We ran r²SCAN on Ag migration by the interstitial mechanism in wurtzite GaN in P63mc (path: the lowest for long-range travel within one plane, charge +1) (remark: not checked against measurements) and found that its migration barrier is 0.31 eV. When migration of the fluorine interstitial in θ-Al2O3 (path: the lowest for long-range travel along one line, charge -1) is calculated with HSE06 (remark: not checked against measurements), the migration barrier is 0.63 eV, the migration volume (positive if pressure raises the barrier) is -2.7 Å³, the slope of the migration barrier with tensile biaxial strain in the (001) plane is 45 meV/% and the slope of the migration barrier with tensile strain under uniaxial stress along [100] is 111 meV/%. When diffusion of the pair of substitutional Ge and a vacancy on Si sites along the Σ7 (321)[-111] symmetric tilt grain boundary in diamond-cubic Si (charge 0) is calculated with HSE06 (remark: not checked against measurements), the migration barrier (along [-111]) is 2.96 eV, the migration barrier (along [1-45]) is 2.96 eV, the migration barrier in the easiest direction minus the bulk's is 2.35 eV and the migration barrier in the easiest direction minus the bulk's, plus the segregation energy is -0.89 eV. When ruthenium diffusion by exchange with a vacancy in Rh in Fm-3m, No. 225 (on Rh's site, paired with a vacancy of Rh) is calculated with PBEsol on r²SCAN geometries (remark: not checked against measurements), the migration barrier (in all three dimensions) is 2.38 eV, the top of the highest hop in which the guest moves (above the lowest guest-vacancy pair) is 2.38 eV and the solute-vacancy binding energy (positive if they attract) is 0.00 eV. We ran PBEsol on r²SCAN geometries on tungsten diffusion by exchange with a vacancy in IrO2 in P42/mnm, No. 136 (on Ir's site, paired with a vacancy of Ir) (remark: not checked against measurements; a lower path may be missing; activation energies built on it missed their lab check) and found that its migration barrier (along [001]) is 5.55 eV and its top of the highest hop in which the guest moves (above the lowest guest-vacancy pair) is 4.18 eV. When cobalt diffusion by exchange with a vacancy in TiN in Fm-3m, No. 225 (on N's site, paired with a vacancy of N) is calculated with RPBE on r²SCAN geometries (remark: not checked against measurements; activation energies built on it missed their lab check), the migration barrier (in all three dimensions) is 2.29 eV and the top of the highest hop in which the guest moves (above the lowest guest-vacancy pair) is 0.90 eV. We ran PBEsol on C migration by the vacancy mechanism in HfO2 in Pca21 (path: the lowest for long-range travel along one line, on O's site, paired with a vacancy of O, charge -2) (remark: not checked against measurements) and found that its migration barrier is 2.83 eV. When Sc on Al's site paired with one Al vacancy in Al3Sc in Pm-3m, No. 221 is calculated with PBEsol (remark: the same calculation in r2SCAN missed its lab check on diffusion in compounds), the migration barrier is 1.03 eV and the activation energy of diffusion, formation plus migration (stoichiometric crystal at 300 °C) is 3.95 eV. We ran RPBE on migration of the hydrogen interstitial in face-centered cubic Ir (path: the lowest for long-range travel) and found that its migration barrier is 0.31 eV. We ran r²SCAN on migration of the chlorine interstitial in bixbyite In2O3 in Ia-3, No. 206 (path: the lowest for long-range travel, charge -1) (remark: not checked against measurements) and found that its migration barrier is 1.95 eV, its migration volume (positive if pressure raises the barrier) is -2.7 Å³, its slope of the migration barrier with tensile biaxial strain in the (001) plane (minimum over orientations) is -18 meV/%, its slope of the migration barrier with tensile biaxial strain in the (001) plane (maximum over orientations) is 112 meV/%, its slope of the migration barrier with tensile strain under uniaxial stress along [110] (minimum over orientations) is -37 meV/% and its slope of the migration barrier with tensile strain under uniaxial stress along [110] (maximum over orientations) is 52 meV/%. When Al migration by the interstitial mechanism in C in Fd-3m (path: the lowest for long-range travel, charge +3) is calculated with HSE06, the migration barrier is 2.06 eV. We ran RPBE on migration of the fluorine interstitial in α-W (path: the lowest for long-range travel) and found that its migration barrier is 0.33 eV. We ran RPBE on r²SCAN geometries on gold diffusion by exchange with a vacancy in TiSi2 in Fddd, No. 70 (on Si's site, paired with a vacancy of Si, axes a < b < c) (remark: not checked against measurements; activation energies built on it missed their lab check) and found that its migration barrier (within the (001) plane) is 1.23 eV, its upper bound on the migration barrier (in all three dimensions) is 1.25 eV and its top of the highest hop in which the guest moves (above the lowest guest-vacancy pair) is 0.99 eV. When diffusion of the Al vacancy along the Σ5 (310)[001] symmetric tilt grain boundary in CsCl-type NiAl is calculated with RPBE (remark: not checked against measurements), the migration barrier (along [001]) is 1.02 eV, the migration barrier (along [1-30]) is 2.38 eV, the migration barrier in the easiest direction minus the bulk's is -0.63 eV and the migration barrier in the easiest direction minus the bulk's, plus the segregation energy is -1.36 eV. When Co migration by the vacancy mechanism in V2AlC in P63/mmc (on Al's site, paired with a vacancy of Al) is calculated with PBEsol on r²SCAN geometries (remark: not checked against measurements; activation energies built on it missed their lab check), the migration barrier (within the (001) plane) is 0.88 eV and the top of the highest hop in which the guest moves (above the lowest guest-vacancy pair) is 0.88 eV. We ran r²SCAN on Cu migration by the vacancy mechanism in Ta in Im-3m (on Ta's site, paired with a vacancy of Ta) (remark: not checked against measurements) and found that its migration barrier (in all three dimensions) is 1.17 eV, its top of the highest hop in which the guest moves (above the lowest guest-vacancy pair) is 1.17 eV and its solute-vacancy binding energy (positive if they attract) is 0.41 eV. When the tellurium–vacancy pair moving on the germanium sublattice in diamond-cubic Ge in Fd-3m, No. 227 (path: the lowest for long-range travel, charge -2) is calculated with HSE06, the migration barrier is 1.32 eV. We ran HSE06 on P migration by the interstitial mechanism in zinc-blende GaAs in F-43m (path: the lowest for long-range travel, charge +1) and found that its migration barrier is 0.72 eV. We ran PBEsol on the Zr adatom on Al-terminated D023 Al3Zr(103) (ideal cut, lowest-energy termination) (remark: the same calculation in r2SCAN missed its lab check on pure metals' adatoms; its lowest form is Zr on Al's site plus Al adatom; a lower form of the defect may exist; uses lower magnetic states in which it wasn't relaxed; this ideal face wouldn't be stable in equilibrium) and found that its migration barrier (along [010]) is 1.27 eV, its activation energy of diffusion, formation plus migration (along [010], stoichiometric crystal at 300 °C) is 2.30 eV and its saddle-point energy relative to the unreconstructed defect (along [010]) is 1.12 eV. When tin diffusion by exchange with a vacancy in CoSi2 in Fm-3m, No. 225 (on Si's site, paired with a vacancy of Si) is calculated with RPBE on r²SCAN geometries (remark: not checked against measurements; a structure wasn't relaxed in its final electronic state; activation energies built on it missed their lab check), the migration barrier (in all three dimensions) is 1.31 eV and the top of the highest hop in which the guest moves (above the lowest guest-vacancy pair) is 1.31 eV. When the V_Ca defect in CaSi2 in R-3m, No. 166 is calculated with RPBE (remark: the same calculation in r2SCAN missed its lab check on diffusion in compounds; a lower path may exist), the migration barrier (along c) is 4.75 eV and the activation energy of diffusion, formation plus migration (along c, stoichiometric crystal at 300 °C) is 5.57 eV. When ruthenium diffusion by exchange with a vacancy in Ta2C in P-3m1, No. 164 (on Ta's site, paired with a vacancy of Ta) is calculated with r²SCAN (remark: not checked against measurements; a structure wasn't relaxed in its final electronic state; activation energies built on it missed their lab check), the migration barrier (within the (001) plane) is 3.19 eV, the upper bound on the migration barrier (in all three dimensions) is 3.61 eV and the top of the highest hop in which the guest moves (above the lowest guest-vacancy pair) is 3.19 eV. We ran PBEsol on diffusion of the O vacancy along the Σ5 (210)[001] symmetric tilt grain boundary in rock-salt MgO (charge 0) (remark: not checked against measurements; not relaxed in its magnetic state) and found that its migration barrier (along [001]) is 2.61 eV, its migration barrier (along [1-20]) is 2.87 eV, its migration barrier in the easiest direction minus the bulk's is -1.64 eV and its migration barrier in the easiest direction minus the bulk's, plus the segregation energy is -2.22 eV. We ran HSE06 on r²SCAN geometries on migration of the aluminum interstitial in Ta4N5 in I4/m, No. 87 (remark: not checked against measurements; a hybrid on so coarse a k-mesh is unreliable in a metal) and found that its migration barrier (along [001]) is 4.86 eV.